{"compound": "rhombohedral AgMnS2", "space_group": "#160", "system": "at the lattice parameters of AgMnSe2", "method": "HSE", "computed energy band gap [eV]": 0.0}
{"compound": "CsGa5S8", "space_group": "C2/m", "method": "HSE", "remark": "doubtful: it includes the strain energy of another functional's geometry", "ΔE_f [eV per atom]": -0.8}
{"compound": "tetragonal ordered TiTa0.5Nb0.5NiAl5", "space_group": "#139", "method": "MACE-MPA-0 (machine-learned potential)", "atomic volume [Å³ per atom]": 15}
{"compound": "tetragonal CrPt6Pb", "space_group": "#123", "method": "OFR2", "DOS near E_F (about ±0.2 eV) [states/eV per atom]": 1.055, "spin polarisation near the Fermi level [%]": 50.96, "highest spin magnetic moment among all atomic sites [Bohr magnetons]": 2.904}
{"compound": "tetragonal RuNi4Al5", "space_group": "#123", "method": "SevenNet-l3i5 (machine-learned potential)", "ΔE_f [eV per atom]": -0.7}
{"compound": "trigonal ordered W0.5Mo0.5Se0.25Te1.75", "space_group": "#156", "system": "under uniaxial strain of +2% in the [1-100] direction, other dimensions fixed", "method": "DFT-LDA", "computed E_g (direct) [eV]": 0.447}
{"compound": "monoclinic Pd4In3Sn2", "space_group": "#12", "method": "GGA-PBEsol", "atomic volume [Å³ per atom]": 20}
{"compound": "pyrite-type GeN2", "space_group": "#205", "method": "HSE", "computed E_g (direct) [eV]": 4.397}
{"compound": "orthorhombic NiCu3", "space_group": "#25", "method": "GGA-PBEsol", "atomic volume [Å³ per atom]": 11}
{"compound": "monoclinic C2H8N4O3", "space_group": "#14", "system": "1.5 GPa", "method": "optB86b-vdW", "remark": "doubtful", "hole eff. mass (directional harmonic avg.) [m₀]": 3.298}
{"compound": "scheelite-type BaMoO4", "space_group": "I41/a", "system": "+1.5% uniaxial strain along [100]", "method": "PET-MAD-S 1.6 (machine-learned potential)", "elastic strain energy [meV/atom]": 0.573, "uniaxial normal stress (compression negative) [GPa]": 0.743}
{"compound": "CaPdSn", "space_group": "P21/c", "method": "MACE-MPA-0 (machine-learned potential)", "compression modulus [GPa]": 49}